Simulation summary

We ran r²SCAN on Zr₈O₃N₂ [C2/m] and found that its r2SCAN plasma frequency is 1.74 eV, its r2SCAN resistivity of a square wire of width 8 nm at room temperature is 117.0 uOhm cm, its ρ_ph(77 K) from Ziman's formula with r2SCAN is 13.20 uOhm cm, its τ_Drude (300 K, r2SCAN) is 14.0 fs, its phonon-limited (1/ρ)(dρ/dT) at room temperature is 0.395 % per K and its resistivity ratio of the least conductive to the most conductive direction at the r2SCAN level is 1.85.
When Cu₄Sc₃Ge₄ [Immm] is calculated with r²SCAN, the r2SCAN plasma frequency is 3.15 eV, the r2SCAN resistivity of a square wire of width 8 nm at room temperature is 35.0 uOhm cm, the ρ_ph(77 K) from Ziman's formula with r2SCAN is 2.89 uOhm cm, the τ_Drude (300 K, r2SCAN) is 25.0 fs, the temperature coefficient of resistivity (TCR) due to electron-phonon scattering at room temperature, calculated with r2SCAN is 0.367 % per K and the maximum-to-minimum directional resistivity ratio is 2.54.
We ran r²SCAN on Zn₂La₄O [I4/mmm] and found that its r2SCAN plasma frequency is 2.42 eV, its r2SCAN resistivity of a square wire of width 8 nm at room temperature is 82.5 uOhm cm, its ρ_ph(77 K) from Ziman's formula with r2SCAN is 10.47 uOhm cm, its τ_Drude (300 K, r2SCAN) is 15.9 fs, its phonon-limited (1/ρ)(dρ/dT) at room temperature is 0.349 % per K and its resistivity ratio of the least conductive to the most conductive direction at the r2SCAN level is 1.12.
When TlZr₂C [P6₃/mmc] is calculated with r²SCAN, the r2SCAN plasma frequency is 3.88 eV, the r2SCAN resistivity of a square wire of width 8 nm at room temperature is 22.2 uOhm cm, the ρ_ph(77 K) from Ziman's formula with r2SCAN is 2.05 uOhm cm, the τ_Drude (300 K, r2SCAN) is 21.9 fs, the temperature coefficient of resistivity (TCR) due to electron-phonon scattering at room temperature, calculated with r2SCAN is 0.393 % per K and the maximum-to-minimum directional resistivity ratio is 6.22.
When Y6ScS8 [Fm-3m] is calculated with r²SCAN, the r2SCAN plasma frequency is 4.36 eV, the r2SCAN resistivity of a square wire of width 8 nm at room temperature is 39.7 uOhm cm, the ρ_ph(77 K) from Ziman's resistivity formula is 4.48 uOhm cm, the τ_Drude (300 K, r2SCAN) is 8.6 fs, the temperature coefficient of resistivity (TCR) due to electron-phonon scattering at room temperature, calculated with r2SCAN is 0.367 % per K and the resistivity ratio of the least conductive to the most conductive direction at the r2SCAN level is 1.00.
We ran r²SCAN on Ti₂ZrO [Cmmm] and found that its r2SCAN plasma frequency is 3.64 eV, its r2SCAN resistivity of a square wire of width 8 nm at room temperature is 31.8 uOhm cm, its ρ_ph(77 K) from Ziman's formula with r2SCAN is 2.59 uOhm cm, its τ_Drude (300 K, r2SCAN) is 13.2 fs, its temperature coefficient of resistivity (TCR) due to electron-phonon scattering at room temperature, calculated with r2SCAN is 0.403 % per K and its resistivity ratio of the least conductive to the most conductive direction at the r2SCAN level is 1.85.
We ran r²SCAN on Ti₂HfO [Cmmm] and found that its r2SCAN plasma frequency is 3.83 eV, its r2SCAN resistivity of a square wire of width 8 nm at room temperature is 24.3 uOhm cm, its ρ_ph(77 K) from Ziman's formula with r2SCAN is 2.43 uOhm cm, its τ_Drude (300 K, r2SCAN) is 14.6 fs, its temperature coefficient of resistivity (TCR) due to electron-phonon scattering at room temperature, calculated with r2SCAN is 0.400 % per K and its resistivity ratio of the least conductive to the most conductive direction at the r2SCAN level is 2.34.
When AlHgLa [C2/m] is calculated with the bands' velocities (r²SCAN, with PBEsol's spin-orbit correction), the r2SCAN plasma frequency is 2.62 eV.
We ran the bands' velocities (r²SCAN, with PBEsol's spin-orbit correction) on FeSi-type ReSi and found that its r2SCAN plasma frequency is 3.31 eV.
We ran the bands' velocities (r²SCAN, with PBEsol's spin-orbit correction) on CaF2-type Ga₂Pt and found that its r2SCAN plasma frequency is 8.06 eV.
We ran r²SCAN on Sr2Pd3Sn5 [Ibam] and found that its r2SCAN plasma frequency is 3.55 eV, its r2SCAN resistivity of a square wire of width 8 nm at room temperature is 55.8 uOhm cm, its ρ_ph(77 K) from Ziman's formula with r2SCAN is 8.13 uOhm cm, its τ_Drude (300 K, r2SCAN) is 10.0 fs, its temperature coefficient of resistivity (TCR) due to electron-phonon scattering at room temperature, calculated with r2SCAN is 0.344 % per K and its maximum-to-minimum directional resistivity ratio is 1.33.
When Y6RhS5 [C2/m] is calculated with r²SCAN, the r2SCAN plasma frequency is 2.37 eV, the r2SCAN resistivity of a square wire of width 8 nm at room temperature is 112.7 uOhm cm, the ρ_ph(77 K) from Ziman's resistivity formula is 16.69 uOhm cm, the τ_Drude (300 K, r2SCAN) is 8.5 fs, the temperature coefficient of resistivity (TCR) due to electron-phonon scattering at room temperature, calculated with r2SCAN is 0.361 % per K and the resistivity ratio of the least conductive to the most conductive direction at the r2SCAN level is 1.34.
When Sc₆Se₂S [P2₁/c] is calculated with r²SCAN, the r2SCAN plasma frequency is 1.66 eV, the r2SCAN resistivity of a square wire of width 8 nm at room temperature is 168.6 uOhm cm, the ρ_ph(77 K) from Ziman's formula with r2SCAN is 23.49 uOhm cm, the electron mean free time in the Drude model at room temperature is 11.8 fs, the temperature coefficient of resistivity (TCR) due to electron-phonon scattering at room temperature, calculated with r2SCAN is 0.365 % per K and the resistivity ratio of the least conductive to the most conductive direction at the r2SCAN level is 1.24.
When NiPd3Si4 [P21/m] is calculated with r²SCAN, the r2SCAN plasma frequency is 5.08 eV, the r2SCAN resistivity of a square wire of width 8 nm at room temperature is 21.3 uOhm cm, the ρ_ph(77 K) from Ziman's formula with r2SCAN is 2.52 uOhm cm, the τ_Drude (300 K, r2SCAN) is 11.4 fs, the temperature coefficient of resistivity (TCR) due to electron-phonon scattering at room temperature, calculated with r2SCAN is 0.370 % per K and the maximum-to-minimum directional resistivity ratio is 1.44.
We ran the bands' velocities (r²SCAN, with PBEsol's spin-orbit correction) on PtPd₅Ca₄P₆ [Immm] and found that its r2SCAN plasma frequency is 2.93 eV.
When InAu₂Mg₇ [I4/mmm] is calculated with the bands' velocities (r²SCAN, with PBEsol's spin-orbit correction), the r2SCAN plasma frequency is 5.81 eV.